Simulation summary

Ba2 Np1 O6 Zr1 (space group C2/m) | r2SCAN shifted to the HSE06 gap | long-wavelength refractive index: 2.00 | high-frequency dielectric constant: 4.02 | index of refraction at 589 nm: 2.04 | long-wavelength birefringence: 0.016 | refractive-index anisotropy at 589 nm: 0.017 | Abbe value: 35
Cs1 F6 K2 V1 (space group P2<sub>1</sub>/c) | r2SCAN+U shifted to the HSE06 gap | long-wavelength refractive index: 1.45 | high-frequency dielectric constant: 2.10 | index of refraction at 589 nm: 1.46 | long-wavelength birefringence: 0.007 | refractive-index anisotropy at 589 nm: 0.007 | Abbe value: 82
Gd2Ge2O7 (space group C2/m) | r2SCAN shifted to the HSE06 gap | long-wavelength refractive index: 1.79 | high-frequency dielectric constant: 3.22 | index of refraction at 589 nm: 1.82 | long-wavelength birefringence: 0.045 | refractive-index anisotropy at 589 nm: 0.047 | Abbe value: 50; vs experimental value: Gd2Ge2O7 (phase not stated): refractive index 1.922
Cu2 Mg1 Se2 (space group Pnnm) | r2SCAN shifted to the HSE06 gap | long-wavelength refractive index: 2.88 | high-frequency dielectric constant: 8.30 | index of refraction at 589 nm: 3.02 | long-wavelength birefringence: 0.019 | refractive-index anisotropy at 589 nm: 0.034 | direct absorption onset at α = 1 μm⁻¹: 1.18 eV
AcCdCr2O8 (space group I-4m2) | r2SCAN+U shifted to the HSE06 gap | long-wavelength refractive index: 2.20 | high-frequency dielectric constant: 4.85 | index of refraction at 589 nm: 2.38 | long-wavelength birefringence: 0.305 | refractive-index anisotropy at 589 nm: 1.792 | direct absorption onset at α = 1 μm⁻¹: 1.87 eV
GaC<sub>5</sub>NH<sub>5</sub>I<sub>3</sub> (space group P-1) | r2SCAN+rVV10 shifted to the HSE06 gap | long-wavelength refractive index: 1.89 | high-frequency dielectric constant: 3.56 | index of refraction at 589 nm: 1.94 | long-wavelength birefringence: 0.158 | refractive-index anisotropy at 589 nm: 0.178 | Abbe value: 21
Ba2 Np1 S6 Y1 (space group P2<sub>1</sub>/c) | r2SCAN+rVV10 shifted to the HSE06 gap | long-wavelength refractive index: 2.52 | high-frequency dielectric constant: 6.35 | index of refraction at 589 nm: 3.01 | long-wavelength birefringence: 0.031 | refractive-index anisotropy at 589 nm: 0.157 | direct absorption onset at α = 1 μm⁻¹: 1.80 eV
NaLiUCl6 (space group P-31c) | r2SCAN+U shifted to the HSE06 gap | long-wavelength refractive index: 1.72 | high-frequency dielectric constant: 2.97 | index of refraction at 589 nm: 1.75 | long-wavelength birefringence: 0.024 | refractive-index anisotropy at 589 nm: 0.027 | Abbe value: 35
C2 F4 I2 (space group P2<sub>1</sub>/c) | r2SCAN+rVV10 shifted to the HSE06 gap | long-wavelength refractive index: 1.83 | high-frequency dielectric constant: 3.36 | index of refraction at 589 nm: 1.90 | long-wavelength birefringence: 0.336 | refractive-index anisotropy at 589 nm: 0.401 | Abbe value: 17
Ca1 Ga1 O4 Tl1 (space group Cmcm) | r2SCAN shifted to the HSE06 gap | long-wavelength refractive index: 2.03 | high-frequency dielectric constant: 4.11 | index of refraction at 589 nm: 2.17 | long-wavelength birefringence: 0.220 | refractive-index anisotropy at 589 nm: 0.232 | direct absorption onset at α = 1 μm⁻¹: 2.34 eV
As1 Cs1 P2 Se7 (space group C2) | r2SCAN+rVV10 shifted to the HSE06 gap | long-wavelength refractive index: 2.75 | high-frequency dielectric constant: 7.57 | index of refraction at 589 nm: 3.19 | long-wavelength birefringence: 0.266 | refractive-index anisotropy at 589 nm: 0.538 | direct absorption onset at α = 1 μm⁻¹: 2.37 eV
Ba3 Fe2 Mo1 O9 (space group P-3m1) | r2SCAN+U shifted to the HSE06 gap | long-wavelength refractive index: 2.30 | high-frequency dielectric constant: 5.28 | index of refraction at 589 nm: 2.41 | long-wavelength birefringence: 0.023 | refractive-index anisotropy at 589 nm: 0.028 | Abbe value: 14
Ge1 O6 Ti1 V1 (space group P4<sub>2</sub>nm) | r2SCAN+U shifted to the HSE06 gap | long-wavelength refractive index: 2.31 | high-frequency dielectric constant: 5.35 | index of refraction at 589 nm: 2.41 | long-wavelength birefringence: 0.112 | refractive-index anisotropy at 589 nm: 0.119 | Abbe value: 18
C<sub>20</sub>H<sub>28</sub>CoN<sub>4</sub>O<sub>12</sub> (space group P-1) | r2SCAN+rVV10 shifted to the HSE06 gap | long-wavelength refractive index: 1.68 | high-frequency dielectric constant: 2.82 | index of refraction at 589 nm: 1.71 | long-wavelength birefringence: 0.330 | refractive-index anisotropy at 589 nm: 0.366 | Abbe value: 31
Cs2BeBr4 (space group P21/m) | r2SCAN+rVV10 shifted to the HSE06 gap | long-wavelength refractive index: 1.72 | high-frequency dielectric constant: 2.94 | index of refraction at 589 nm: 1.74 | long-wavelength birefringence: 0.011 | refractive-index anisotropy at 589 nm: 0.011 | Abbe value: 40
Pm2 Pr1 Rb3 S6 (space group C2/m) | r2SCAN+rVV10 shifted to the HSE06 gap | long-wavelength refractive index: 2.16 | high-frequency dielectric constant: 4.66 | index of refraction at 589 nm: 2.27 | long-wavelength birefringence: 0.105 | refractive-index anisotropy at 589 nm: 0.133 | Abbe value: 14
Mn5CrO8 (space group C2/m) | r2SCAN+U shifted to the HSE06 gap | long-wavelength refractive index: 2.16 | high-frequency dielectric constant: 4.68 | index of refraction at 589 nm: 2.27 | long-wavelength birefringence: 0.262 | refractive-index anisotropy at 589 nm: 0.324 | direct absorption onset at α = 1 μm⁻¹: 2.74 eV
Ca1 Li1 N3 U1 (space group P2<sub>1</sub>/m) | r2SCAN shifted to the HSE06 gap+SOC | long-wavelength refractive index: 2.46 | high-frequency dielectric constant: 6.07 | index of refraction at 589 nm: 2.66 | long-wavelength birefringence: 0.377 | refractive-index anisotropy at 589 nm: 0.506 | direct absorption onset at α = 1 μm⁻¹: 2.40 eV
Au1 Br3 Cs4 (space group Cmmm) | r2SCAN+rVV10 shifted to the HSE06 gap | long-wavelength refractive index: 1.75 | high-frequency dielectric constant: 3.07 | index of refraction at 589 nm: 1.81 | long-wavelength birefringence: 0.002 | refractive-index anisotropy at 589 nm: 0.005 | Abbe value: 18
C<sub>7</sub>H<sub>5</sub>Cl<sub>5</sub>OTi (space group P-1) | r2SCAN+rVV10 shifted to the HSE06 gap | long-wavelength refractive index: 1.93 | high-frequency dielectric constant: 3.72 | index of refraction at 589 nm: 2.03 | long-wavelength birefringence: 0.273 | refractive-index anisotropy at 589 nm: 0.342 | Abbe value: 10
S4 Sr2 V1 (space group P2<sub>1</sub>/m) | r2SCAN+rVV10 shifted to the HSE06 gap | long-wavelength refractive index: 2.34 | high-frequency dielectric constant: 5.49 | index of refraction at 589 nm: 2.51 | long-wavelength birefringence: 0.198 | refractive-index anisotropy at 589 nm: 0.628 | direct absorption onset at α = 1 μm⁻¹: 1.95 eV
La2 Mg1 O12 Ra2 Ti3 (space group R-3m) | r2SCAN shifted to the HSE06 gap | long-wavelength refractive index: 2.22 | high-frequency dielectric constant: 4.91 | index of refraction at 589 nm: 2.29 | long-wavelength birefringence: 0.029 | refractive-index anisotropy at 589 nm: 0.031 | Abbe value: 23
Cr2 Mn3 O24 P6 V1 (space group P1) | r2SCAN+U shifted to the HSE06 gap | long-wavelength refractive index: 2.04 | high-frequency dielectric constant: 4.14 | index of refraction at 589 nm: 2.00 | long-wavelength birefringence: 0.036 | refractive-index anisotropy at 589 nm: 0.141 | direct absorption onset at α = 1 μm⁻¹: 1.44 eV
CaBi2F8 (space group I4/mmm) | r2SCAN shifted to the HSE06 gap | long-wavelength refractive index: 1.67 | high-frequency dielectric constant: 2.79 | index of refraction at 589 nm: 1.69 | long-wavelength birefringence: 0.026 | refractive-index anisotropy at 589 nm: 0.028 | Abbe value: 42
In1 O6 Te1 Zn2 (space group C2/c) | r2SCAN shifted to the HSE06 gap | long-wavelength refractive index: 2.65 | high-frequency dielectric constant: 7.03 | index of refraction at 589 nm: 1.71 | long-wavelength birefringence: 0.651 | refractive-index anisotropy at 589 nm: 0.807 | direct absorption onset at α = 1 μm⁻¹: 1.19 eV
Sc2 Se3 (space group R-3c) | r2SCAN shifted to the HSE06 gap | long-wavelength refractive index: 2.83 | high-frequency dielectric constant: 8.02 | index of refraction at 589 nm: 3.33 | long-wavelength birefringence: 0.034 | refractive-index anisotropy at 589 nm: 0.185 | direct absorption onset at α = 1 μm⁻¹: 2.20 eV
Li2NiO2 (space group Immm) | r2SCAN+U shifted to the HSE06 gap | long-wavelength refractive index: 1.94 | high-frequency dielectric constant: 3.75 | index of refraction at 589 nm: 1.99 | long-wavelength birefringence: 0.171 | refractive-index anisotropy at 589 nm: 0.187 | Abbe value: 25
skutterudite Sn<sub>3</sub>Ir<sub>2</sub>Te<sub>3</sub> | r2SCAN+rVV10 shifted to the HSE06 gap | long-wavelength refractive index: 3.84 | high-frequency dielectric constant: 14.7 | index of refraction at 589 nm: 4.93 | long-wavelength birefringence: 0.005 | refractive-index anisotropy at 589 nm: 0.034 | direct absorption onset at α = 1 μm⁻¹: 1.25 eV
Gd2 Na1 O6 W1 (space group C2/m) | r2SCAN+U shifted to the HSE06 gap | long-wavelength refractive index: 2.14 | high-frequency dielectric constant: 4.58 | index of refraction at 589 nm: 2.24 | long-wavelength birefringence: 0.088 | refractive-index anisotropy at 589 nm: 0.103 | direct absorption onset at α = 1 μm⁻¹: 2.44 eV
Cl6 Cs2 Na1 Rh1 (space group Fm-3m) | r2SCAN+rVV10 shifted to the HSE06 gap | long-wavelength refractive index: 1.84 | high-frequency dielectric constant: 3.37 | index of refraction at 589 nm: 1.88 | Abbe value: 24 | direct absorption onset at α = 1 μm⁻¹: 3.46 eV | calculated onset energy in excess of the band gap E<sub>g</sub>: 0.43 eV
Cu1 S2 Sb1 (space group C2/c) | r2SCAN shifted to the HSE06 gap | long-wavelength refractive index: 3.14 | high-frequency dielectric constant: 9.86 | index of refraction at 589 nm: 4.11 | long-wavelength birefringence: 0.432 | refractive-index anisotropy at 589 nm: 1.278 | direct absorption onset at α = 1 μm⁻¹: 2.00 eV
Ga2 S1 Se1 Te1 (space group Cc) | r2SCAN+rVV10 shifted to the HSE06 gap | long-wavelength refractive index: 2.78 | high-frequency dielectric constant: 7.72 | index of refraction at 589 nm: 3.09 | long-wavelength birefringence: 0.174 | refractive-index anisotropy at 589 nm: 0.251 | direct absorption onset at α = 1 μm⁻¹: 1.50 eV